{"compound": "GaAgGeSe4(110) surface", "space_group": "I-4", "system": "AgGaSe2 termination above Se, from the bulk band edges", "method": "r²SCAN+rVV10", "electron affinity (EA) [eV]": 4.85}
{"compound": "K2PtBr4", "space_group": "P4/mmm", "system": "(110) surface, ending in half a plane of K over Br, from the bulk band edges", "method": "r²SCAN+rVV10", "electron affinity (EA) [eV]": 2.95}
{"compound": "Bi2O2Te", "space_group": "I4/mmm", "system": "(101) surface, ending in half a plane of Te over O, from the bulk band edges", "method": "r²SCAN", "electron affinity (EA) [eV]": 4.97}
{"compound": "Pr2TiO5 (praseodymium titanium oxide)", "space_group": "Pnma", "system": "(110) surface, a half-occupied layer of O termination above Pr, Pr, Ti, 3 O, 3 O, Ti, Pr, Pr, 4 O and Pr, from the bulk band edges", "method": "HSE06", "remark": "4f levels left out", "electron affinity (EA) [eV]": 1.37}